r2SCAN predicts that B5C2N5 (space group P3m1) has a formation energy of -1.01 eV/atom.
r2SCAN+rVV10 gives Cu3SnO5 (space group P63/mmc) a formation energy of -0.88 eV/atom.
r2SCAN+rVV10 gives the (0001) 1T-NbTe2 surface a work function of 4.77 eV.
r2SCAN gives Ta3Ni2Ga (space group P2/m) a volume of 14.6 Å³/atom.
r2SCAN gives MoCr2Al8 (space group C2/m) (no spin) a volume of 14.1 Å³/atom.
r2SCAN+U gives CoScZrO5 (space group Cc) a calculated least direct gap of 2.58 eV.
r2SCAN gives Co6RhPd (space group Fm-3m) a bulk modulus of 201 GPa.
r2SCAN+U predicts that Sr8ScAl3Ru4O24 (space group Pm-3m) has a volume of 11.8 Å³/atom.
r2SCAN+rVV10 predicts that YCuNiS4 (space group Pc) has a formation energy of -1.07 eV/atom.
r2SCAN gives CdCoS2 (space group R3m) a density of 4.52 g/cm³, an energy above competing phases of 71 meV/atom and a cohesive energy of 3.52 eV/atom.
r2SCAN+rVV10 predicts that Y3BiO6 (space group I41/acd) has a formation energy of -3.27 eV/atom.
r2SCAN+U+rVV10 predicts that LiV6OF23 (space group Cm) has a density of 3.62 g/cm³ and an energy above competing phases of 48 meV/atom.
r2SCAN+U predicts that Sr3NiO4 (space group C2/m) (no spin) has a formation energy of -2.55 eV/atom.
r2SCAN gives PdRuMoO6 (space group P1) (remark: the magnetic order is undecided) a largest atomic moment of 0.88 μB, a magnetisation of 0.05 T and a size of the spin polarisation at Fermi level of 0.00 %.
r2SCAN+rVV10 predicts that BaSn2As2 (space group R-3m) has a shear modulus of 32 GPa and a Young's modulus of 78 GPa.
r2SCAN+U gives Cs3CoFe3O8 (space group P1) a shear modulus of 22 GPa and a Young's modulus of 58 GPa.
r2SCAN+U predicts that the (11-20) La2CuGaO6 surface (space group R32) has a surface energy of 1.24 J/m2.
When Pt0.5Ni0.5 (alloy, Fm-3m) is measured, the formation enthalpy is -9.264 kJ/mol (298 K, solid solution, from solid Pt and Ni). r2SCAN gives CuAu-type NiPt a formation energy of -0.13 eV/atom.
r2SCAN+rVV10 predicts that YCrNbO7 (space group P21/c) has a density of 4.26 g/cm³, an energy above competing phases of 101 meV/atom and a cohesive energy of 6.19 eV/atom.
r2SCAN gives Hf3Co4Al (space group P4/mmm) a shear modulus of 89 GPa and a Young's modulus of 225 GPa.
PBEsol+DMFT at 600 K with a fixed double counting, paramagnetic gives Re6MnB3 (space group P63mc) (double counting: fixed, kelvin: 600) a paramagnet's gap by DMFT of 0.0 eV, a mass enhancement by DMFT of 1.60, an electronic heat capacity coefficient γ by DMFT, per formula unit of 25.1 mJ/(mol K²), a lasting local moment by DMFT of 1.30 μB and an instantaneous local moment by DMFT of 2.33 μB.
r2SCAN predicts that MoMn2C (space group Cmcm) has a shear modulus of 96 GPa and a Young's modulus of 242 GPa.
r2SCAN predicts that LiSiBO4 (space group R3) has a bulk modulus of 134 GPa.
PBEsol gives Cu2Sb-type MnAlGe (space group P4/nmm) a shear modulus of 59 GPa and a Young's modulus of 155 GPa.
r2SCAN+U, by a search for non-collinear orders predicts that Cu3MnRh4O9 (space group P-6m2) has a net moment with spins free to turn of 0.00 μB per formula unit.
r2SCAN predicts that Li2Ti2VN5 (space group Cm) has a formation energy of -1.34 eV/atom.
r2SCAN gives the (010) Al2W3N6 surface (space group Cm) a surface energy of 3.57 J/m2.
r2SCAN gives MnFe3C (space group Pm-3m) a formation energy of 0.15 eV/atom.
r2SCAN predicts that Mg3IrO5 (space group Pmmm) has a largest atomic moment of 0.39 μB, a magnetisation of 0.16 T, a size of the spin polarisation at Fermi level of 49 % and a lead of parallel spins over the best other order of 9 meV per magnetic atom.
LDA+U predicts that NaFeMoO5 (space group P3m1) has a twist of the spin spiral, by the generalised Bloch theorem of 362 ° per nm.
r2SCAN gives WAlCN (space group Pnnm) a magnetic moment of 0.00 μB/atom.
r2SCAN+U predicts that Mg6Ni3Fe2O12 (space group P-3m1) has a calculated least direct gap of 2.33 eV.